Formula & Case & Functional & Remark & D_0 [eV] \\
\hline
gas-phase bond fission of SeBr(NH$_2$) yielding Se(NH$_2$) + Br & - & r2SCAN-D4//ωB97X-D3(BJ) & not checked against measurements & 2.18 \\
gas-phase dissociation SiMe3(Me-amd) → SiMe2(Me-amd) + CH3 & Me-amd: N,N'-dimethylacetamidinato & B2GP-PLYP-D3(BJ)//ωB97X-D3(BJ) & not checked against measurements & 3.51 \\
Ir(C$_2$H$_4$)$_2$(g) dissociating to Ir(C$_2$H$_4$)(g) and C$_2$H$_4$(g) & - & ωB97M-V//ωB97X-D3(BJ) & not checked against measurements & 2.23 \\
gas-phase dissociation Ir(MeCp)(C2H4) → Ir(C2H4) + MeCp & - & PBE0-D3(BJ)//ωB97X-D3(BJ) & not checked against measurements & 3.92 \\
gas-phase bond fission of GaOF yielding GaF + O & - & ωB97M-V//ωB97X-D3(BJ) & not checked against measurements & 2.63 \\
gas-phase bond fission of MnOF$_2$ yielding MnOF + F & - & PBE0-D3(BJ)//ωB97X-D3(BJ) & not checked against measurements & 4.00 \\
the gas-phase dissociation SiOI → SiI + O & - & B2GP-PLYP-D3(BJ)//ωB97X-D3(BJ) & not checked against measurements & 5.65 \\
gas-phase bond fission of SnOI$_2$ yielding SnOI + I & - & PBE0-D3(BJ)//ωB97X-D3(BJ) & not checked against measurements & 1.79 \\
the gas-phase dissociation InH2(SMe) → InH(SMe) + H & - & ωB97M-V//ωB97X-D3(BJ) & not checked against measurements & 3.02 \\
gas-phase dissociation Mg(NMe2)(OH) → Mg(NMe2) + OH & - & r2SCAN-D4//ωB97X-D3(BJ) & not checked against measurements & 4.45 \\
the gas-phase dissociation MoCl3(NMe2) → MoCl3 + NMe2 & - & PBE0-D3(BJ)//ωB97X-D3(BJ) & not checked against measurements & 2.80 \\
gas-phase dissociation Mo(MeCp)(CO)2 → Mo(MeCp)(CO) + CO & - & PBE0-D3(BJ)//ωB97X-D3(BJ) & not checked against measurements; a ground state's spin is unsure & 2.22 \\